Compound, Symmetry, System, Method, Remark, Result
Cu3P2, P-4m2, -, LDA, -, calculated E_gap 0.00 eV
Cd5 S4 Se2 Zn1, Pmm2, -, PBEsol, -, hole conductivity effective mass (directional harmonic mean) 0.239 m₀; Voigt–Reuss–Hill shear modulus 18.61 GPa; isotropic Young's modulus in the Voigt–Reuss–Hill (VRH) scheme 50.61 GPa; Poisson's ratio (Voigt–Reuss–Hill average) 0.360; polycrystalline longitudinal sound velocity 4.080 km/s
Hf3 Sn2 Zr1, P-4m2, -1.5% biaxial strain in the (001) plane, r2SCAN, without LO-TO splitting, highest-frequency Γ mode without LO–TO splitting 240 cm⁻¹
Al3 As5 Ga1 In1, R3m, on the lattice of InGaAl3P5, r²SCAN+rVV10, -, calculated minimum vertical band gap 1.342 eV
Al2 As2 In3 P3, Imm2, +1% biaxial strain in the (001) plane, HSE06, -, volume per atom 24.7 Å³/atom
Al1 N3 Sc1 Y1, P3m1, -, PET-OMAD-S (machine-learned potential), -, ΔE_f -1.64 eV per atom
Zn4OTe3, P-43m, -1.5% biaxial strain in the (001) plane, PET-OMAD-S (machine-learned potential), -, lowest optical-branch frequency at the BZ center (negative for an imaginary mode) 56.14 cm⁻¹
Au8 Ni1 Pt1, P4/m, -, HISS, -, volume per atom 16.5 Å³/atom